Simulation summary

TlSmSe$_{2}$ [R$\bar{3}$m] was studied in GGA-PBE, where its enthalpy of formation equals -1.39 eV/atom.
Within r²SCAN, Au$_{2}$In [Pnma] (spin polarization neglected) is found to have an enthalpy of formation of -0.18 eV/atom.
Within r²SCAN, U$_{3}$BC$_{3}$ [P4/nmm] is found to have an enthalpy of formation of -0.35 eV/atom.
Within HSEsol, RbAgPdCl$_{6}$ [R3] is found to have an enthalpy of formation of -0.85 eV/atom.
Within GGA-PBE, LuFe$_{2}$Co$_{3}$ [P6/mmm] is found to have an enthalpy of formation of -0.15 eV/atom.
Within r²SCAN+D4, SbPO$_{2}$F$_{4}$ [C2] is found to have an enthalpy of formation of -2.47 eV/atom.
Within GGA-PBE, Cr$_{4}$SiB$_{4}$ [P4$_{2}$/mmc] (spin polarization neglected) is found to have an enthalpy of formation of -0.46 eV/atom.
Within r²SCAN, TiSi$_{2}$O$_{6}$ [C2/c] is found to have an enthalpy of formation of -3.10 eV/atom.
Within r²SCAN, thulium(III) oxide [P$\bar{3}$m1] is found to have an enthalpy of formation of -3.93 eV/atom. Experimentally, Tm2O3 (Ia-3) has a formation enthalpy of -3.91 eV/atom.
Within GGA-PBE, CsMnTe$_{2}$ [I$\bar{4}$m2] is found to have an enthalpy of formation of -0.46 eV/atom.
TlBiFeO3Cl [P4/nmm] was studied in r²SCAN+U, where its enthalpy of formation equals -1.34 eV/atom.
germanium diselenide [Fdd2] was studied in r²SCAN+rVV10, where its enthalpy of formation equals -0.29 eV/atom. In the lab, GeSe2 (phase not stated) shows a formation enthalpy of -93.2 kJ/mol, or -0.32198 eV/atom (298.15 K).
Within r²SCAN, BeV$_{2}$O$_{6}$ [I$\bar{4}$2d] is found to have an enthalpy of formation of -2.58 eV/atom.
Within r²SCAN, CoFeF6 [P21/c] is found to have an enthalpy of formation of -2.39 eV/atom.
PdPt3S4 [P42/m] was studied in r²SCAN+rVV10, where its enthalpy of formation equals -0.49 eV/atom.
Within r²SCAN, cesium aluminum chloride [Pnma] is found to have an enthalpy of formation of -2.09 eV/atom.
SnBrCl [Pnma] was studied in r²SCAN+rVV10, where its enthalpy of formation equals -1.04 eV/atom.
Within r²SCAN+rVV10, LuMg$_{2}$InTe$_{5}$ [P3m1] is found to have an enthalpy of formation of -0.96 eV/atom.
Within GGA-PBE, LiB [P63/mmc] is found to have an enthalpy of formation of -0.17 eV/atom.
Within r²SCAN, Ac$_{2}$NiCoO$_{6}$ [P4/mmm] is found to have an enthalpy of formation of -2.50 eV/atom.
Within r²SCAN, lithium iron arsenide [I$\bar{4}$m2] is found to have an enthalpy of formation of -0.29 eV/atom.
Na$_{2}$Cd$_{2}$O$_{3}$ [C2] was studied in r²SCAN, where its enthalpy of formation equals -1.26 eV/atom.
Within r²SCAN, SiONH [Pna2$_{1}$] is found to have an enthalpy of formation of -1.61 eV/atom.
CrN [I4/mmm] was studied in r²SCAN, where its enthalpy of formation equals -0.54 eV/atom. Experiment gives CrN (Fm-3m) a formation enthalpy of -123.1 kJ/mol, or -0.6379 eV/atom (298 K).